First-principles data

HfOsP [P-62m], r2SCAN structure / DFT-r2SCAN / G/A (ballistic) across (0001) 0.714 ×10¹⁵ S/m² / G/A (ballistic) across (10-10) 0.296 ×10¹⁵ S/m² / G/A (ballistic) across (11-20) 0.294 ×10¹⁵ S/m² / G/A (ballistic) across (10-11) 0.617 ×10¹⁵ S/m²
reaction ScCl3* + H* → ScCl2* + HCl* on Al/Sc-terminated Al3Sc(111) precovered with 10.3 H per nm², cell cross-section 1.16 nm^2 / harmonic transition-state theory on r2SCAN+rVV10//rev-vdW-DF2 (remark: the same calculation in rev-vdW-DF2 missed its lab check on clean surfaces' barriers; the barrier may be far too high, as the path may not begin at the reactant's lowest pose; the layer rearranges into a higher form than its reference, and a lower one may exist; the saddle is mainly another motion than the bond's breaking; may be too fast, as any rise to the separated fragments isn't counted) / log10 of the forward rate coefficient in s⁻¹ per surface site at 200 °C, for unit coverages of the reactants -13.5 / log10 of the forward rate coefficient in s⁻¹ per surface site at 300 °C, for unit coverages of the reactants -8.5 / log10 of the forward rate coefficient in s⁻¹ per surface site at 400 °C, for unit coverages of the reactants -4.9
bare Ru(0001), reaction [C6H5N]H* + Ru(dmpd)2 → [C6H5N]Ru(dmpd)* + Hdmpd (Ru(dmpd)2 = bis(2,4-dimethylpentadienyl)ruthenium) at a full inhibitor layer of aniline (bound by aniline → C6H6N* + ½ H2; 1.9 per nm²), 1.57 nm² cell / rev-vdW-DF2//r2SCAN+rVV10 (remark: not checked against measurements) / final-state energy with products adsorbed, relative to reactants at infinite separation 0.86 eV
unsupported (001) nanosheet comprising 6 cationic layers of orthorhombic Pca21-Hf0.5Zr0.5O2, polar axis c, Hf and Zr in alternate planes, 1×2 cell, with 2 × (OH⁻ added on the positive face and H⁺ added on the negative face), doped with 1 Ge for Hf per 53 Å² cell, dopants in the outermost cation layer at the polarization's negative face / one-shot HSE06 on r2SCAN+rVV10 orbitals and geometries (remark: the same calculation in r2SCAN+rVV10 missed its lab check; includes a lasting rearrangement of the host) / segregation energy from the film's middle (negative if favorable) -1.578 eV per Ge
SiH3Cl adsorbed on Si-terminated tetragonal MoSi2(112) precovered with 19.4 Mo per nm², 1.24 nm² cell / rev-vdW-DF2 (remark: an adsorbed state may be short-lived; it may split as it lands) / closest Cl(ads)–Mo(surf) contact 2.51 angstrom / longest Si–H bond in the adsorbed species 1.49 angstrom / adsorbate Si–Cl bond length 2.15 angstrom
gas-phase dissociative ionization e⁻ + Htriaz → triaz⁺ + H + 2 e⁻, parent molecule: 1,3-diisopropyltriazene, triaz: the neutral radical of the 1,3-diisopropyltriazenido ligand / PBE0-D3(BJ)//ωB97X-D3(BJ) / thermodynamic threshold energy at 0 K 10.20 eV
reaction Mo(N(CH3)2)4* → Mo(N(CH3)2)3* + N(CH3)2* on Mo(110) precovered with 11.4 O per nm², cell cross-section 1.75 nm^2 / optB88-vdW//rev-vdW-DF2 (remark: the same calculation in rev-vdW-DF2 missed its lab check on clean surfaces' barriers; the layer has a lower arrangement that the search missed; the saddle has no imaginary mode on a rigid slab; the layer rearranges into a higher form than its reference, and a lower one may exist; getting through the layer probably has a higher barrier; it binds differently on the clean surface) / ΔE_a,app (covered − clean), with gas-phase reference states 1.78 eV
free pair of neutral nitrogen and tellurium atoms, lowest potential curve found, separated-atom asymptote set to zero / scalar-relativistic Hartree-Fock (remark: not checked against measurements) / interaction energy ΔE_int at 0.45 Å 1040.7 eV / interaction energy ΔE_int at 0.5 Å 774.0 eV / interaction energy ΔE_int at 0.6 Å 441.5 eV / interaction energy ΔE_int at 0.7 Å 265.3 eV / interaction energy ΔE_int at 0.8 Å 166.9 eV / interaction energy ΔE_int at 0.9 Å 108.5 eV